- wurtzite-type ZnO(11−20)–Zn(0001) interface: r2SCAN+rVV10 (remark: this method failed a lab check: a work of adhesion's change between two substrates) ideal work of separation (W_sep) 0.94 J/m2, metal–substrate work of adhesion W_a (not exceeding 2σ_metal) 0.94 J/m2, Young contact angle θ_Y 51 deg
- YGe(010) deposited on Sb2Se3(101): r2SCAN+rVV10 (remark: this method failed a lab check: work of separation) separation work 1.38 J/m2
- NiGe(001) deposited on Bi2Se3(0001): r2SCAN+rVV10 closest atomic contact across the interface 2.53 angstrom, interface dipole -0.25 eV
- largely disordered Ti3Ni on amorphous HfO2: r2SCAN with HSE06 band edges (remark: a learned potential made the glass; doubtful) Schottky barrier height for holes 4.338 eV
- a-Sr0.9Lu0.1O1.05/4H-SiC: dielectric-dependent PBE0 (remark: a learned potential made the glass) calculated dielectric film band gap (E_g) 4.352 eV
- MoSi2(001) deposited on InGaSb2(001) [zincblende (100)]: r2SCAN+rVV10 (remark: this method failed a lab check: work of separation) separation work 1.42 J/m2
- InGaAs2(001) contacted by VNi2Ga: r²SCAN γ_int 0.38 J/m2
- InGaAs2(001) contacted by ZrPt3: r²SCAN γ_int 1.09 J/m2
- YF3(010)/SiB3(010) stack: r2SCAN+rVV10 with HSE06 band edges hole barrier from YF3 into SiB3 -5.83 eV, electron barrier from SiB3 into YF3 2.30 eV
- SiO2(001) (P4_12_12) deposited on Ni(100): r2SCAN+rVV10 (remark: an idealized interface; this method failed its lab check) relaxed-ion A/C of the interface -2.4 m²/F, excess equivalent oxide thickness Δt_eq with ions relaxed in the field -0.8 angstrom
- TaO2(100) deposited on Bi2Te3(0001): r2SCAN+rVV10 (remark: this method failed a lab check: work of separation) separation work 0.22 J/m2
- W0.25Mo0.75S2/HfSSe van der Waals heterostructure: HSE06 with r2SCAN's spin-orbit shift calculated bandgap of HfSSe 1.411 eV, calculated bandgap of W0.25Mo0.75S2 2.064 eV
- junction between Al0.375In0.625As and Ga0.5In0.5As, coherently strained to (001)-oriented InP: HSE06+SOC electron barrier from Al0.375In0.625As into Ga0.5In0.5As -0.335 eV, hole barrier from Al0.375In0.625As into Ga0.5In0.5As -0.162 eV, calculated bandgap of Al0.375In0.625As 1.149 eV, calculated bandgap of Ga0.5In0.5As 0.652 eV
- YPt3(110) deposited on LaLuO3(100): r2SCAN+rVV10 closest atomic contact across the interface 2.14 angstrom, interface dipole 0.69 eV
- Ti5Si3(10-10) deposited on PrPt2(100): r2SCAN+rVV10 separation work 3.51 J/m2, closest atomic contact across the interface 2.42 angstrom, contact potential -0.51 eV
- PdCoO2(01-12) deposited on ZnO(10-10): r2SCAN+rVV10 (remark: this method failed a lab check: work of separation) separation work 1.44 J/m2